dissociative attachment process e + NbCl5(OH2) → Cl + NbCl4(OH2)⁻ in the gas phase; CCSD(T)//ωB97X-D3(BJ) (remark: not checked against measurements; a large triples correction); thermochemical onset at 0 K 0.46 eV
gas-phase ion-pair formation e⁻ + CoCp(chd) → CoCp⁻ + chd⁺ + e⁻, chd: 1,3-cyclohexadiene; B2GP-PLYP-D3(BJ)//ωB97X-D3(BJ) (remark: not checked against measurements; the double hybrid and the other functionals disagree; a structure keeps a stray imaginary mode); thermochemical onset at 0 K 10.74 eV
gas-phase dissociative ionization e⁻ + Pd(OH)(dmap) → Pd(OH) + dmap⁺ (rearranged) + 2 e⁻, dmap: 1-dimethylamino-2-propoxo; PBE0-D3(BJ)//ωB97X-D3(BJ) (remark: not checked against measurements); thermochemical onset at 0 K 7.40 eV
gas-phase dissociative electron attachment e⁻ + SbMe2(NEt2) → SbMe2⁻ + NEt2; r²SCAN-D4//ωB97X-D3(BJ) (remark: not checked against measurements); thermochemical onset at 0 K 1.16 eV
gas-phase dissociative electron attachment e⁻ + BBr3(PMe3) → BBr2(PMe3)⁻ + Br; CCSD(T)//ωB97X-D3(BJ) (remark: not checked against measurements); thermochemical onset at 0 K 3.37 eV
gas-phase dissociative ionization e⁻ + MoCl(NMe2) → MoCl + NMe2⁺ (rearranged) + 2 e⁻; ωB97M-V//ωB97X-D3(BJ) (remark: not checked against measurements); thermochemical onset at 0 K 8.68 eV
gas-phase dissociative electron attachment e⁻ + Hf(iPr)(NMe2)3 → Hf(iPr)(NMe2)2⁻ + NMe2; B2GP-PLYP-D3(BJ)//ωB97X-D3(BJ) (remark: not checked against measurements); thermochemical onset at 0 K 4.12 eV
gas-phase dissociative ionization e⁻ + TePhCl → TeCl + Ph⁺ + 2 e⁻; r²SCAN-D4//ωB97X-D3(BJ) (remark: not checked against measurements); thermochemical onset at 0 K 10.73 eV